Crystal & Case & Theory & Remark & Result \\
\hline
(0001) face of ruthenium with 25% of its hcp hollows filled by oxygen in a 2×2 superstructure & C atom (bonded to 2 O and C) of intact adsorbed EtCOOH, coverage = 0.99/nm2 & PBEsol ΔSCF on r2SCAN+rVV10 geometries & not checked against measurements & shift in carbon 1s binding energy from that of C bonded to 2 O and C in propionic acid vapor, once the pre-adsorption surface work function is added -2.08 eV \\
hydroxylated α-cristobalite SiO$_2$(101) (single silanols, 4.9 OH/nm²) & C atom (in C10H24N3W; bonded to N and 3 C; one of 2 alike) of the adsorbed product of the step O-H* + W(NtBu)2(NMe2)2 → O-W(NtBu)2(NMe2)* + HNMe2, coverage = 0.61/nm2 & HSE06 ΔSCF on r2SCAN+rVV10 geometries & not checked against measurements; the product may have lower forms & core-level C 1s binding-energy shift (relative to C bonded to N and 3 C in gaseous W(NtBu)2(NMe2)2) 0.16 eV \\
($\bar{1}$11)-oriented monoclinic HfO$_2$ after surface hydroxylation (2.3 × 10¹⁴ terminal and 2.3 × 10¹⁴ bridging OH groups/cm²) & C atom (in C9H21O3Ti; bonded to 3 H and C; one of 6 alike) of the adsorbed product of the step O-H* + Ti(OiPr)4 → O-Ti(OiPr)3* + iPrOH, coverage = 0.76/nm2 & HSE06 ΔSCF on r2SCAN+rVV10 geometries & not checked against measurements; the product may have lower forms & core-level C 1s binding-energy shift (relative to C bonded to 3 H and C in gaseous Ti(OiPr)4) -0.43 eV \\
Mo(110), with half a layer of O in threefold hollows (2×1) & C atom (in C4H9S; bonded to 2 H, C and S) of reacted BuSH (split into C4H9S (on Mo) and H (on Mo)), coverage 0.89 per nm² & PBEsol ΔSCF on r2SCAN+rVV10 geometries & not checked against measurements; other products may be lower & core-level C 1s binding-energy shift (relative to C bonded to 2 H, C and S in gaseous BuSH, after adding the adsorbate-free surface's work function) -1.50 eV \\